First-principles data

Calculations on monoclinic RbKGe2Cl6 (Pc) with HSE06 yield a calculated E_g (direct) of 3.47 eV.
With r²SCAN, we obtain for tetragonal CoZnAl2 (P4/mmm) a volume per atom of 13.0 Å³/atom.
With r²SCAN, we obtain for orthorhombic MnCuAs (copper manganese arsenide) (Pnma) a net magnetization of 0.00 μ_B/atom.
With r2SCAN+rVV10, we obtain for rock-salt thallium chloride (Fm-3m) a mass density of 6.18 g/cc, an E_hull (compound itself excluded from the hull) of 38 meV per atom and an energy of cohesion of 3.01 eV/atom. Experiment gives it a density of 6.37 g/cm³ (NaCl structure). Experiment gives TlCl (Pm-3m) a cohesive energy of 2.6 eV per atom.